bond-switching model of amorphous SiO₂ at normal density, reaction Si-O + H2 → Si-H + H-O of one molecule with one Si-O bond, at one 1.64 Å bond picked for a low transition state, with the attacked Si bonded to 4 O, and the leaving O to 2 Si at an angle of 129° to the bond, at the transition state; r²SCAN+rVV10 (remark: the glass is a bond-switching model); Bader charge on Si at the site of attack 3.20 e; QTAIM charge of the leaving O atom -1.54 e; q_Bader(attacking H of the molecule) -0.58 e; AIM charge on the hydrogen atom being transferred 0.55 e
zinc-blende ZnSe [F-43m], Sn on Zn's site, net spin 1 μB at charge +1 and 0 μB at charge 0; r²SCAN + one-dimensional multiphonon theory with HSE06 coupling (remark: other routes probably dominate; such values missed their lab check badly, and real capture can be far faster); direct multiphonon electron capture cross-section at room temperature, charge state +1 3e-14 cm²; hole capture cross-section σ_p at room temperature via direct multiphonon emission, defect charge q = 0 before capture 1.2e-22 cm²
amorphous In-Ga-Zn oxide (In:Ga:Zn = 2:1:3), O atom (bonded to 4 Zn; 2.93 Å from the defect) at an O vacancy holding one H (charge +1; as H on metal; the missing O was bonded to 2 In and 2 Zn; nearest metals Zn at 1.8 Å, In at 2.0 Å, In at 2.5 Å, Zn at 2.7 Å and In at 3.5 Å); r²SCAN (remark: not checked against measurements; a learned potential made the glass; without the cell's charged background, about 0.2 eV higher per unit of positive charge; with the core hole its sign may differ); O 1s binding energy shift in the initial-state approximation, relative to the O mean in the pristine film 0.11 eV; O 1s binding energy shift in the initial-state approximation, relative to the same atom without the defect 0.15 eV
WS₂ [P6₃/mmc], (0001) cleavage, 2H polytype, cut between atomic planes 3.12 Å apart, with S outermost on both sides; r²SCAN+rVV10; cohesive stress at a rigid separation of 1.4 Å 1.28 GPa; cohesive stress at a rigid separation of 1.9 Å 0.87 GPa; cohesive stress at a rigid separation of 2.6 Å 0.53 GPa; cohesive stress at a rigid separation of 3.6 Å 0.27 GPa
InP, complex of a vacant indium site and silicon on the indium site, in its lowest form at each charge; HSE06; charge-state transition level (1-/2-) referenced to the VBM 0.72 eV; d(E_T − E_V)/dp, -1/-2 level -28 meV/GPa; pressure dependence of the (-1/-2) level depth below E_C, d(E_C − E_T)/dP 116 meV/GPa
one Zr atom on free-standing monolayer 1H-MoSe2 with a vacancy of one Mo and all its six Se neighbours; rev-vdW-DF2 on r²SCAN+rVV10 geometries (remark: the same calculation in r2SCAN+rVV10 missed its lab check; includes a lasting relaxation of the sheet; the empty opening is metastable); −ΔE_ads at the most stable site, relative to the free atom 9.35 eV; energy at the penetration transition state, referenced to the free atom -8.92 eV; energy relative to an adatom on the pristine sheet at its deepest site -6.78 eV; transition-state energy for passing through the sheet, relative to an adatom on the pristine sheet -6.34 eV
Ge₄Se₃S [P1̄], indium on the germanium site, an ordered alloy, on the 2i site with 1 S + 2 Se neighbours at a mean 2.53 Å; r²SCAN+rVV10; indium Bader net charge at a total defect charge of 0 0.89 e; indium Bader net charge at a total defect charge of -1 0.69 e
parallel bilayer of CdI₂-type ZnI₂ in AbC BcA stacking, sites lettered from the bottom, anions in capitals; r²SCAN+rVV10 (remark: not checked against measurements); E_v relative to the top-surface vacuum level (maximum at k = 0.22 × ΓM from Γ) -6.341 eV; layer-resolved VBM weight (layer 1, numbered bottom to top) 50 %; layer-resolved VBM weight (layer 2, numbered bottom to top) 50 %; E_CBM(M) − E_vac (top side) -4.132 eV; layer-resolved CBM weight (layer 1, numbered bottom to top) 50 %; layer-resolved CBM weight (layer 2, numbered bottom to top) 50 %
a single B adatom on bare NiSi(010), in the setting Pnma, whose b is the shortest axis; RPBE (remark: the same calculation in r2SCAN+rVV10 missed its lab check on barriers; it lies within the top layers, so is no ordinary adatom; probably depends on the cell's size; the thin slab distorts; the surface is metastable, as it has a lower form); lowest hopping diffusion barrier 0.977 eV; surface migration energy by the hopping mechanism, second easiest direction 1.194 eV
zinc-blende SiGe, silver on the silicon site, an ordered alloy, net spin 1 μB at charge 0 and 2 μB at charge -1; DD-r²SCAN (remark: the spin is unsure; such values missed their lab check); E(q = 0, R_eq of q = -1) − E(q = 0, R_eq of q = 0) 0.08 eV; dimensionless Huang–Rhys coupling constant S for the defect relaxing in charge state 0 from its charge -1 geometry 5.3; energy of the effective phonon mode at charge 0, 1D configuration coordinate for the 0/-1 transition 15 meV; E(q = -1, R_eq of q = 0) − E(q = -1, R_eq of q = -1) 0.08 eV; dimensionless Huang–Rhys coupling constant S for the defect relaxing in charge state -1 from its charge 0 geometry 4.8; energy of the effective phonon mode at charge -1, 1D configuration coordinate for the 0/-1 transition 16 meV
nitrogen interstitial near the heterointerface of an amorphous Al₂O₃ film on amorphous InGaZnO₄, 1.1 Å into the amorphous InGaZnO4 from interface 1, bonded to 1 Ga + 2 O at charge +3, bonded to 1 Al + 1 Ga + 1 O + 1 Zn at charge -1; r²SCAN (remark: one site in one model; a lower electronic state wasn't relaxed; not converged with the cell's size; the same calculation in HSE06 missed its lab check); disproportionation energy U_eff for 2 D^q → D^(q+1) + D^(q−1), q = +2 0.27 eV
InGaZnO₄ [P2/m], complex of a native oxygen interstitial and a native oxygen interstitial, with its cations ordered, net spin 1 μB at charge +1 and 0 μB at charge 0; DD-r²SCAN (remark: one charge is never the lowest (negative U); the pair isn't bound at some charges; such values missed their lab check); E(q = +1, R_eq of q = 0) − E(q = +1, R_eq of q = +1) 1.22 eV; E(q = 0, R_eq of q = +1) − E(q = 0, R_eq of q = 0) 1.92 eV
GaP, complex of a hydrogen interstitial and a vacant gallium site, charge -1, spin 1/2, about Cs symmetry, nucleus: P with 4 Ga at 2.36 to 2.38 Å, 3.82 Å from the atom with the most spin, mean of 2 alike; r²SCAN on HSE06 geometries (remark: the isotropic part lacks core polarization); isotropic component of the phosphorus-31 hyperfine tensor 48.4 MHz; anisotropic part of the ³¹P hyperfine tensor, (A∥ − a_iso)/2 17.8 MHz
oxygen interstitial defect in amorphous In-Ga-Zn oxide of metal composition In:Ga:Zn = 1:1:2, at a site where it rests at charge 0 as a peroxide ion, with O bonded to Zn at 1.97 Å, In at 2.17 Å, and O bonded to Zn at 2.06 Å, Zn at 2.06 Å, Zn at 2.41 Å, Fermi level at the conduction band minimum, against ½O2; HSE06 (relaxed in HSE06) (remark: a learned potential made the glass; not checked against measurements, and a related check on crystals missed; one site in one model); energy required to form the defect in charge state 0 0.82 eV; energy required to form the defect in charge state -1 0.49 eV; energy required to form the defect in charge state -2 -0.82 eV
first transition state in the aqueous oxidation of the Si-H bond of Si(OH)-H on an edge of a ten-atom cage cut from silicon and capped with H, as on a (100) face (a cluster model of silicon) by ClO⁻, 3 further explicit waters, etchant at 1 mol/L, multistep oxidation; at this point: Si-O forms; ωB97M-V/SMD//B3LYP-D4; Si-H WBO (bond to leaving group) 0.90; partial charge on the central Si from IAO population analysis 0.78 e; charge of the departing H atom in the intrinsic atomic orbital basis -0.16 e; Si-O WBO (bond being formed) 0.32
ZnO, ruthenium on the zinc site, net spin 4 μB at charge +2 and 5 μB at charge +1, in a metastable form at charge +2; r²SCAN (remark: one vibration describes it poorly; from an extrapolated curve; such barriers missed their lab check, and real ones can be far lower); classical barrier for electron capture at charge state +2 (configuration-coordinate diagram) 0.24 eV; ΔE_b for e⁻ capture (Marcus), initial charge state +2 0.06 eV; Marcus barrier for hole capture in charge state +1 0.21 eV
the gas-phase reaction Ru(C2H5)Cp(CO)2 + Si(OH)(OSiH3)3 → Ru(OSi(OSiH3)3)Cp(CO)2 + C2H6, second reactant: a molecular model of a lone silanol; surface modeled: silica; ωB97M-V//ωB97X-D3(BJ) (remark: not checked against measurements; a lower saddle may exist); enthalpy of the singlet transition state for step 1 of 2 relative to the separated reactants at 298 K 111.8 kJ mol⁻¹
α-Si₃N₄, yttrium on the silicon site, on the 6c site with 4 N neighbours at a mean 1.74 Å, in the growth that favours it most, with chemical potentials relative to the elements of -3.22 eV for Y and -1.6 eV for Si; r²SCAN with HSE06 band edges (remark: not converged with the cell's size; an unsure finite-size correction; not checked against measurements); defect formation energy of the -3 charge state for E_F at the valence band edge 17.79 eV; defect formation energy of the -4 charge state for E_F at the valence band edge 24.28 eV; defect formation energy of the -5 charge state for E_F at the valence band edge 30.18 eV
MoSSe bilayer undergoing AbA BcB → AbA CaC interlayer sliding, layers Se-Mo-S (lower) and S-Mo-Se (upper) counted from the bottom, under a vertical pressure of 4 GPa, sites lettered from the bottom, anions in capitals; LDA (remark: not checked against measurements); 2D elastic stiffness constant C11 of the monolayer 135.2 N/m; 2D elastic stiffness constant C12 of the monolayer 29.4 N/m
(112̄0) face of 4H-SiC, initially bare, after uptake of 14.9 F per square nanometre, reaction HF(g) → F(surface) + 1/2 H2(g), 1.07 nm² cell; HSE06//r²SCAN+rVV10 (remark: r2SCAN+rVV10 missed its lab check on metals; a rebuilt layer, which a real surface needn't reach); cumulative average reaction energy up to this coverage, starting from zero -1.37 eV
reaction Ni(tmeda)Cl2* → Ni(CH3N(CH3)CH2CHN(CH3)CH3)Cl2* + H* on Al/Ni-terminated NiAl(110) precovered with 21.9 Ni per nm², 1.64 nm² cell, tmeda: tetramethylethylenediamine; rev-vdW-DF2 (remark: this method missed its lab check on clean surfaces' barriers; the barrier may be too low, as DFT didn't follow the whole path); transition-state energy relative to the gas-phase reactant -1.33 eV; transition-state energy relative to that on the clean surface, both referenced to the gas phase -1.88 eV
amorphous GaZnO_x (Ga/Zn = 1/1), O atom (of a hydroxyl; neighbours Ga at 1.90 Å (which has 5 O), Zn at 2.02 Å (4 O); H at 0.973 Å; 0.97 Å from the defect) at interstitial H (charge +1; as a hydroxyl; nearest metals Ga at 2.4 Å, Ga at 2.4 Å, Zn at 2.5 Å, Zn at 2.6 Å and Zn at 2.9 Å), 1 eV broadening, energy scale calibrated to ZnO's measured peak; r²SCAN with half a core hole (remark: not checked against measurements; a learned potential made the glass); cross section at the 1st of 3 maxima in the O K-edge NEXAFS spectrum 0.95 Mb; peak absorption cross section at the oxygen K edge (2nd peak out of 3) 1.05 Mb; O K-edge XANES intensity at the top of peak 3 of 3 (as a cross section) 1.05 Mb
amorphous In-Ga-Zn oxide (In:Ga:Zn = 2:3:1), O atom (neighbours Ga at 1.80 Å (which has 4 O), Ga at 1.89 Å (4 O), Zn at 2.14 Å (5 O)), defect-free, quenched sample 7, 1 eV broadening, energy scale calibrated to ZnO's measured peak; LAK with a full core hole on r²SCAN geometries (remark: not checked against measurements; a learned potential made the glass); cross section at the 1st of 3 maxima in the O K-edge NEXAFS spectrum 1.23 Mb; peak absorption cross section at the oxygen K edge (2nd peak out of 3) 0.94 Mb; O K-edge XANES intensity at the top of peak 3 of 3 (as a cross section) 0.39 Mb
interfacial As in the Cu(111)/Si₃N₄(0001) coincidence interface (beta polymorph of Si₃N₄), one solute atom per 0.50 nm², matched at 9:1 surface cells, rotated by 0°, Si3N4 strained by -0.3% and -0.3%; r²SCAN (remark: not checked against measurements; an idealized interface, with no sites tried inside the Si3N4; the conductor would break within itself first; the fracture surfaces are metastable; holds only for this coverage, as the guest rebuilds the face; includes a transfer of charge that parted faces wouldn't have); E_seg^FS, solute from a bulk substitutional site in Cu to the Si₃N₄ fracture surface (negative = binding) -0.58 eV
reaction Cu(P(CH3)3)Cp(g) + 1/3 (CH3)2NNH2(g) → Cu(s) + CpH(g) + P(CH3)3(g) + 1/3 CH3NCH2(g) + 1/6 N2(g); CCSD(T) with measured sublimation enthalpies; reaction enthalpy ΔH at T = 298 K 0.25 eV
Mg₃CdTe₄ [P4̄3m], tungsten interstitial, an ordered alloy, in the growth that favours it most, with chemical potentials relative to the elements of 0 eV for W; r²SCAN+rVV10 with HSE06 band edges (remark: a lower state may be missing; not checked against measurements); defect formation energy of the +2 charge state for E_F at the valence band edge 2.83 eV; defect formation energy of the +1 charge state for E_F at the valence band edge 4.26 eV; defect formation energy of the 0 charge state for E_F at the valence band edge 6.04 eV; defect formation energy of the -1 charge state for E_F at the valence band edge 8.96 eV; defect formation energy of the -2 charge state for E_F at the valence band edge 11.75 eV; E_form (E_F at midgap) 5.58 eV
ABC-type thermal ALD of Mo on Mo(111) (A = MoCp(CO)2(NO), B = O₂, C = H₂), doses: 10 Pa for 2 s then 100 Pa for 10 s then 100 Pa for 10 s, with 5 s purges; a mean-field microkinetic model on r²SCAN+rVV10//rev-vdW-DF2 (worse than guessing on published processes) (remark: this model missed its lab check; the precursor already loosens a ligand as it lands; the model has no sink for the precursor's carbon, so any that stays limits growth; saturation is unsure, as dense layers rebuild the surface); T_low of the atomic layer deposition window, scanned from 50 to 400 °C 350 °C
short-circuited Ru(0001)/Pca2_1-ZrO₂(111)/Ru(0001) heterostructure, 6 cation planes thick, hcp Ru strained to fit the film, abrupt single-domain model, polarization counted from cubic fluorite, with 1/2 F added for each outermost cation at its top interface; RPBE on r²SCAN+rVV10 geometries (remark: not checked against measurements; rough, as the potential in the film isn't linear); ΔΦ_Bn (mean of top and bottom interfaces, up minus down polarization) 0.05 eV
gaseous AsMe2(OSiMe3), name: dimethyl(trimethylsiloxy)arsine; ωB97X-D3(BJ); net Hirshfeld charge on the As atom 0.28 e; net Hirshfeld charge of each methyl (CH3) ligand -0.04 e; Hirshfeld charge on the trimethylsiloxide ligand -0.21 e
S on Si's site near the interface of SiO2 on Si0.75Ge0.25(001) strained to Si, 3.9 Å into the Si0.75Ge0.25 from interface 1; TASK (remark: one site in one model; one charge is only metastable; the same calculation in HSE06 missed its lab check); (+2/+1) charge transition level above the VBM of Si₀.₇₅Ge₀.₂₅ -0.42 eV
rock-salt MgO with 2 Nb in place of Mg and 6 Li in place of Mg in a 16 f.u. cell, lowest arrangement found, stress-free, space group Fmmm, pseudocubic axes a ≤ b ≤ c, single domain at 0 K and fixed strain; GGA-PBEsol (remark: not checked against measurements; r2SCAN+rVV10 misses the rise in permittivity seen in real (Be,Mg)O films); dielectric constant along c between fields of ±1 MV/cm 16.3; induced polarisation along the c axis at 1 MV/cm 1.36 μC/cm²; energy stored per unit volume in a 1 MV/cm field parallel to c 0.68 J/cm³
α-Al₂O₃ [R3̄c], complex of hafnium on the aluminum site and chlorine on the oxygen site, charge +1, spin 1/2, about C1 symmetry, nucleus: Al with 5 O at 1.77 to 2.04 Å and 1 Cl at 2.13 Å, 4.06 Å from the atom with the most spin; HSE06 (remark: the isotropic part lacks core polarization); ²⁷Al principal hyperfine constant A_ii (smallest in magnitude) 44.4 MHz; principal ²⁷Al hyperfine coupling of second-largest magnitude 44.6 MHz; aluminum-27 A-tensor principal value with the largest magnitude 51.5 MHz